Computed values

Formula	Space group	System	Theory	Remark	Result
TiNb10	C2/m	(001) surface, 6.2 Å film	HISS	-	electronic density of states near the Fermi level (within about 0.2 eV) 0.861 states/eV per atom
monoclinic Cu2Ru3O8 (100) surface	#12	t_film = 9.4 Å	LDA	-	electronic density of states near the Fermi level (within about 0.2 eV) 0.699 states/eV per atom; spin polarization near EF -23.69 %; maximum local spin moment 0.747 Bohr magnetons
Ba2Bi2S5	C2/m	(100) surface, 11.8 Å film	HISS+SOC	-	valence band maximum below the vacuum level 4.10 eV
orthorhombic Au2SnBi	#59	-	v2-sregTM	-	electronic density of states near the Fermi level (within about 0.2 eV) 0.412 states/eV per atom
monoclinic In2GaP2Sb	#8	-	HSE06@PBE	-	calculated energy band gap 0.96 eV
layered perovskite potassium tetrafluorozincate (100) surface	-	t_film = 10.2 Å	HISS	-	electron affinity 0.92 eV
WMo2O8	P-3m1	sheet, 1 layer	r²SCAN	-	WF 5.91 eV
La2Ni3PtSi2Ge2	I212121	-	LDA	doubtful: it includes the strain energy of another functional's geometry	formation enthalpy -0.85 eV atom⁻¹